Simulation summary

aqueous half-reaction [MoF2(OH)2(H2O)2] + e⁻ ⇌ [MoF2(OH)2(H2O)2]⁻ by ωB97M-V/SMD//B3LYP-D4 with no outer waters and a literature proton hydration energy (remark: this method missed its lab check; the method's mean absolute error on like measurements is 0.49 V) => E° vs SHE -0.68 V
a-In–Ga–Zn–O with cation ratio In:Ga:Zn = 2:1:3, In atom (neighbours O at 2.09, 2.13, 2.15, 2.15 and 2.23 Å; nearest metal Zn at 3.01 Å; 4.16 Å from the defect) at an O vacancy (charge +1; the missing O was bonded to 2 In, 1 Ga and 1 Zn; nearest metals In at 2.4 Å, In at 2.4 Å, Zn at 2.5 Å, Ga at 2.7 Å and Ga at 3.2 Å) by LAK on r2SCAN geometries (remark: a learned potential made the glass; it may ionize in a larger cell; this form is never the stable one in HSE06) => s contribution to the local spin moment in the PAW sphere 0.002 electrons, spin-up minus spin-down p occupancy of the atom's PAW sphere 0.001 electrons, d-orbital spin population in the atom's PAW sphere 0.001 electrons
amorphous InGaZnO$_{4}$ cooled from the melt at 3 K/ps, Ga atom (neighbours O at 1.80, 1.83, 1.83 and 1.89 Å; nearest metal Zn at 2.90 Å; 4.4 Å from the defect) at an O vacancy holding two H (charge +1; as H2; the missing O was bonded to 1 In, 1 Ga and 1 Zn; nearest metals In at 2.1 Å, Zn at 2.4 Å, Zn at 2.9 Å, Ga at 3.0 Å and Ga at 3.2 Å) by HSE06 on r2SCAN geometries (remark: not checked against measurements; a learned potential made the glass; it may ionize in a larger cell; this method's Ga and In couplings were 30 to 70% too small in two measured radicals; the isotropic part lacks core polarization; this form is never the stable one in HSE06) => isotropic hyperfine parameter for ⁶⁹Ga 115 MHz, gallium-69 principal hyperfine value of least magnitude 111 MHz, intermediate-magnitude principal value of the ⁶⁹Ga hyperfine tensor 111 MHz, principal ⁶⁹Ga HFCC (largest in magnitude) 124 MHz
molecular O$_{2}$ interstitial defect in a-Ga$_{2}$O$_{3}$ by r2SCAN (remark: a learned potential made the glass; not checked against measurements, and a related check on crystals missed) => (0/-2) transition level SD over void-adjacent sites 0.23 eV, (0/-1) transition level SD over void-adjacent sites 0.41 eV, (-1/-2) transition level SD over void-adjacent sites 0.40 eV
one Ru atom on free-standing monolayer 1H-MoS2 with one S vacancy in the upper face, at 6% biaxial tension, at the transition state for passing through by r2SCAN+rVV10 => height above the mid-plane of the sheet -0.11 Å, QTAIM charge of Ru 0.28 e, site-projected moment of Ru (Hirshfeld scheme) 0.06 Bohr magnetons, net spin moment 2 Bohr magnetons, nearest-neighbor Ru–S distance 2.18 Å, nearest-neighbor Ru–Mo distance 2.48 Å
wurtzite Al$_{0.67}$Sc$_{0.33}$N alloyed with Ga at 33.3% of the cation sites, stress-free, one quasi-random Sc16Al16Ga16N48 cell, uniform polarization reversal through the layered hexagonal structure by r2SCAN+rVV10 (remark: not checked against measurements) => polarization reversal barrier 149.6 meV per formula unit, relative energy of the reversed state (initial state = 0, dopants not redistributed) 0.6 meV per formula unit
Al in place of Hf paired with a vacancy of O at the 180° domain wall on (010) in polar orthorhombic (Pca21) HfO2, with the tetragonal pattern kept and the polar layers in register, charge +1, defect at (0, 0, 0) and (0.25, -0.25, 0.25) of the non-polar parent's cell, 3-fold O site, one defect per 53 Å² of wall, wall moving with oxygen staying in its cation tetrahedron by PBEsol on r2SCAN+rVV10 geometries (remark: not checked against measurements) => activation energy for motion of an equal area of pristine domain wall 0.234 eV
pseudomorphic Pd on W(100) by RPBE (remark: the same calculation in r2SCAN+rVV10 missed its lab check on wetting; this method wrongly makes the bulk metal magnetic) => wetting energy per atom for monolayer 1 (relative to unstrained bulk metal, negative if wetting is favorable) -1.22 eV, energy cost per atom of growing monolayer 2 from strain-free bulk metal -0.28 eV, energy cost per atom of growing monolayer 3 from strain-free bulk metal 0.22 eV, surface energy change Δγ at 1 ML, with the film metal referenced to its bulk -1.91 J m⁻²
CH$_{3}$CHC on Si-terminated C54-TiSi$_{2}$(111) by rev-vdW-DF2 => q$_{ads}$ (Bader) -1.56 e, ΔWF on adsorption, 1.36 nm² per adsorbate -0.31 eV, wavenumber of the stiffest harmonic adsorbate mode 3015 cm^-1
gaseous ZnEt(NEt2), name: (diethylamido)(ethyl)zinc by binary-encounter-Bethe (BEB) theory on Hartree-Fock orbitals with an ωB97M-V threshold (remark: not checked against measurements) => total electron-impact ionization cross section at 8 eV 0.145 Å², total electron-impact ionization cross section at 10 eV 0.611 Å², total electron-impact ionization cross section at 12 eV 1.28 Å², total electron-impact ionization cross section at 15 eV 3.06 Å², total electron-impact ionization cross section at 20 eV 7.53 Å², total electron-impact ionization cross section at 30 eV 14.3 Å²
amorphous oxide of Ga and Zn in the atomic ratio 1:5, O atom (bonded to 4 Zn; 3.96 Å from the defect) at interstitial H (charge +1; as a hydroxyl; nearest metals Zn at 2.4 Å, Zn at 2.6 Å, Zn at 2.6 Å, Zn at 3.0 Å and Ga at 3.0 Å) by r2SCAN (remark: such values missed their lab check; a learned potential made the glass) => nuclear quadrupole coupling constant C_Q of ¹⁷O -1.47 MHz, asymmetry parameter η of the electric field gradient tensor 0.76
gaseous GaH3(CO), name: carbonyltrihydridogallium by binary-encounter-Bethe (BEB) theory on Hartree-Fock orbitals with an ωB97M-V threshold (remark: not checked against measurements) => total electron-impact ionization cross section at 12 eV 0.327 Å², total electron-impact ionization cross section at 15 eV 1.16 Å², total electron-impact ionization cross section at 20 eV 2.52 Å², total electron-impact ionization cross section at 30 eV 4.65 Å², total electron-impact ionization cross section at 50 eV 6.41 Å², total electron-impact ionization cross section at 70 eV 6.84 Å²